Within HSE12s, a cadmium-on-lithium substitution (CdLi) in orthorhombic LiCaSb (Pnma) (1 out of 8) is found to have a calculated energy of the lowest unoccupied state relative to the highest occupied state of 0.000 eV.

Within HLE16, a nanosheet of ZnBi₂F₁₂ is found to have an EA of 10.08 eV.

Within r2SCAN+D3(BJ)-ATM, neutral nitrogen at an interstitial site (Nᵢ) in tetragonal Pd₉Au₂Ag (P4/mmm) (24-atom supercell) is found to have an electronic DOS in a window of about ±0.4 eV centered on the Fermi energy of 0.972 states/eV per atom.

Zr3AlN (Cmcm) was studied in PET-OMAD-S (machine-learned potential), where its bulk modulus B_0 equals 124 GPa.

orthorhombic cobalt(II) tellurite (CoTeO₃) (Pnma) was studied in PBE0 (remark: not the ground state), where its largest on-site spin moment equals 2.710 μ_B.

Within SevenNet-l3i5 (machine-learned potential), a zinc-on-magnesium substitution (ZnMg) in tetragonal MgCe₂Si₂ (P4/mbm) (1 out of 6) is found to have a substitution energy E_sub of 0.19 eV.

Within HSE06, a germanium-on-tin substitution (GeSn) in trigonal TaSn₂ (P3₂12) (1 out of 18) (remark: doubtful: it includes the strain energy of another functional's geometry) is found to have a substitution energy E_sub of -0.25 eV.

A (0001)-oriented film of MnAu₃ (~9 Å thick, outermost Au replaced by Pd) was studied in HSE06, where its work function φ equals 4.49 eV.

A neutral indium-site vacancy (VIn) in monoclinic InAl₃P₃As (Cm) (supercell size: 48 atoms, reference: pure elements) was studied in PBEsol (remark: doubtful), where its energy of formation equals 4.31 eV.

The (1 1 1) facet of cubic MgGa₃ (Pm3̄m) (11.9 Å slab) was studied in HSE06 (remark: doubtful: it includes the strain energy of another functional's geometry), where its surface energy γ equals 0.50 J/m2.

Neutral interstitial zinc (Znᵢ) in trigonal Ca₃Au₄Zn₂In₂ (P3̄m1) (supercell size: 33 atoms, reference: pure elements) was studied in MACE-MPA-0 (machine-learned potential), where its energy of formation equals 0.15 eV.

The (0 1 0) facet of orthorhombic strontium tungsten oxide (SrWO₄) (Cmc2₁) (14.5 Å slab) was studied in PBEsol, where its EA equals 4.23 eV.

An arsenic-on-aluminum substitution (AsAl) (11-fold site) in δ-Pd₂Al₃ (1 out of 27) was studied in PBEsol, where its substitution energy E_sub equals 1.12 eV.

monoclinic LaTaN₂O (P2₁/m) was studied in HSE06, where its heat of formation equals -2.03 eV per atom.

Within PBEsol, hexagonal Ca₃Ag₃As₂Sb (P6̄2m) is found to have a bulk modulus B_0 of 67 GPa.

A silver-on-indium substitution (AgIn) in cubic Pd₃In (Pm3̄m) (1 out of 8) was studied in r2SCAN-L, where its electronic DOS in a window of about ±0.4 eV centered on the Fermi energy equals 0.771 states/eV per atom.